Calculations on a Ga atom (bonded to 4 O; 2.22 Å from the defect) at interstitial H (charge -1; as a hydroxyl; nearest metals Ga at 2.2 Å, In at 2.6 Å, Ga at 2.8 Å, Ga at 2.8 Å and Ga at 3.1 Å) in amorphous InGaO_x (In/Ga = 1/5) with r2SCAN meta-GGA (remark: such values missed their lab check; a learned potential made the glass; metals trap two of the electrons, and in HSE06 such forms are almost never as stable as charge +1; includes a lasting rearrangement of the glass) yield a ⁷¹Ga quadrupole coupling C_Q (eQV_zz/h) of -14.3 MHz and a quadrupole asymmetry parameter η of 0.57.

With HSE06 on r²SCAN geometries, we obtain for a Ga atom (bonded to 4 O at 1.82 to 1.92 Å) (the lower in coupling of 2 such) in amorphous GaZnO_x (Ga/Zn = 2/1) (defect-free, quenched sample 7) (remark: such values missed their lab check; a learned potential made the glass) a ⁷¹Ga quadrupole coupling C_Q (eQV_zz/h) of -15.6 MHz.

With r2SCAN meta-GGA, we obtain for a Ga atom (bonded to 5 O at 1.91 to 2.04 Å) in amorphous InGaZnO_x (In/Ga/Zn molar ratio 1/4/1) (defect-free, quenched sample 3) (remark: such values missed their lab check; a learned potential made the glass) a ⁷¹Ga quadrupole coupling C_Q (eQV_zz/h) of 15.3 MHz and a quadrupole asymmetry parameter η of 0.65.

Calculations on a Ga atom (with a share of the trapped electrons; neighbours O at 1.87, 1.92 and 1.94 Å; nearest metal Ga at 2.46 Å; 4.96 Å from the defect) at interstitial H (charge -1; as a hydroxyl; nearest metals Zn at 2.4 Å, Zn at 2.5 Å, Ga at 2.6 Å, Ga at 2.8 Å and Zn at 3.0 Å) in amorphous Ga-Zn oxide (Ga:Zn = 1:1) with HSE06 on r²SCAN geometries (remark: such values missed their lab check; a learned potential made the glass; metals trap two of the electrons; includes a lasting rearrangement of the glass; the sign means little, as η is near 1) yield a ⁷¹Ga quadrupole coupling C_Q (eQV_zz/h) of 28.1 MHz and a quadrupole asymmetry parameter η of 0.91.